PBEsol on HSE06 geometries run on SiO2 on Si(111), Si dangling bond (backed by two O and one Si) (charge +1; 1.2 Å into the amorphous SiO2 from the interface; nearest its centre are Si at 0.0 Å, O at 1.6 Å and O at 1.6 Å) in a stack (remark: atoms' shifts narrowly missed their lab check; one small model of the interface) finished: Si 2p ΔBE due to the defect (initial state, single atom, r = 0.0 Å from the defect centre) = 1.99 eV, average initial-state O 1s BE shift due to the defect for 2 atoms 1.6 Å from its center = 1.51 eV, Si 2p ΔBE due to the defect (initial state, single atom, r = 2.3 Å from the defect centre) = 1.11 eV, Si 2p ΔBE due to the defect (initial state, single atom, r = 3.1 Å from the defect centre) = 0.81 eV, Si 2p ΔBE due to the defect (initial state, single atom, r = 3.2 Å from the defect centre) = 0.81 eV, O 1s ΔBE due to the defect (initial state, single atom, r = 3.2 Å from the defect centre) = 0.63 eV
PBEsol on HSE06 geometries run on amorphous Al2O3 film on amorphous SiO2, O vacancy (charge 0; 3.1 Å into the amorphous SiO2 from the interface; nearest its centre are Si at 1.3 Å, Si at 1.4 Å and O at 2.3 Å) in a stack (remark: atoms' shifts narrowly missed their lab check; one small model of the interface) finished: Si 2p ΔBE due to the defect (initial state, single atom, r = 1.3 Å from the defect centre) = -0.09 eV, Si 2p ΔBE due to the defect (initial state, single atom, r = 1.4 Å from the defect centre) = -0.16 eV, O 1s ΔBE due to the defect (initial state, single atom, r = 2.3 Å from the defect centre) = 0.07 eV, defect-induced ΔEB(O 1s) (initial state, one atom 2.4 Å from the defect center, lower of 2 distinct values there) = 0.01 eV, defect-induced O 1s core-level binding energy shift (initial-state approximation, mean of 2 atoms at 2.4 Å from the defect centre, higher-valued of 2 groups there) = 0.11 eV, O 1s ΔBE due to the defect (initial state, single atom, r = 2.6 Å from the defect centre) = 0.00 eV
PBEsol on HSE06 geometries run on HfO2/SiO2 on strained Si0.75Ge0.25(001) with the in-plane lattice constant of Si, interstitial H (charge +1; 1.4 Å into the amorphous SiO2 from the Si0.75Ge0.25/SiO2 interface at the channel's lower face; nearest its centre are H at 0.0 Å, Si at 1.5 Å and H at 2.4 Å) in a stack (remark: atoms' shifts narrowly missed their lab check; one small model of the interface; the alloy is an ordered stand-in; not converged with the cell's size) finished: defect-induced ΔEB(Si 2p) (initial state, one atom 3.4 Å from the defect center, lower of 2 distinct values there) = 0.04 eV, defect-induced Si 2p XPS binding energy shift in the initial-state approximation for the one atom of the higher-valued of 2 types located 3.4 Å from the center of the defect = 0.14 eV, defect-induced ΔEB(O 1s) (initial state, one atom 3.6 Å from the defect center, lower of 2 distinct values there) = 0.03 eV, defect-induced O 1s XPS binding energy shift in the initial-state approximation for the one atom of the higher-valued of 2 types located 3.6 Å from the center of the defect = 0.09 eV, Si 2p ΔBE due to the defect (initial state, single atom, r = 3.6 Å from the defect centre) = 0.15 eV, defect-induced ΔEB(O 1s) (initial state, one atom 3.8 Å from the defect center, lower of 2 distinct values there) = 0.05 eV
PBEsol on HSE06 geometries run on coherently strained Si0.5Ge0.5 on (001) silicon, interstitial H (charge -1; 0.5 Å into the Si from the interface; nearest its centre are H at 0.0 Å, Si at 1.6 Å and Si at 2.5 Å) in a stack (remark: atoms' shifts narrowly missed their lab check; one small model of the interface) finished: Si 2p ΔBE due to the defect (initial state, single atom, r = 1.6 Å from the defect centre) = -0.44 eV, average initial-state Si 2p BE shift due to the defect for 2 atoms 2.5 Å from its center = -0.27 eV, Ge 2p ΔBE due to the defect (initial state, single atom, r = 2.5 Å from the defect centre) = -0.30 eV, average initial-state Si 2p BE shift due to the defect for 2 atoms 2.6 Å from its center = -0.39 eV, Si 2p ΔBE due to the defect (initial state, single atom, r = 2.7 Å from the defect centre) = -0.39 eV, average initial-state Si 2p BE shift due to the defect for 3 atoms 2.9 Å from its center = -0.21 eV